Simulation summary

## elementary step CHNHC* + * → CHNC* + H* on Ru(10-11)
harmonic transition-state theory on rev-vdW-DF2 results
remark: this method missed its lab check on barriers
log10 k_fwd (s⁻¹) at 200 °C: 3.5
log10 k_fwd (s⁻¹) at 300 °C: 5.2
log10 k_fwd (s⁻¹) at 400 °C: 6.5
log10(k_rev/s⁻¹) at 300 °C, per site at unit coverages: 3.0

## *CCO → *C2 + *O on Mo(110) predosed with oxygen to 10.7 atoms nm⁻², 1.12 nm² surface supercell
harmonic transition-state theory on optB88-vdW//rev-vdW-DF2 results
remark: the same calculation in rev-vdW-DF2 missed its lab check on clean surfaces' barriers; the layer has a lower arrangement that the search missed; the barrier may be too high, as the path starts above the reactants' lowest state; the layer rearranges into a higher form than its reference, and a lower one may exist
log10 k_fwd (s⁻¹) at 200 °C: -11.8
log10 k_fwd (s⁻¹) at 300 °C: -7.8
log10 k_fwd (s⁻¹) at 400 °C: -4.9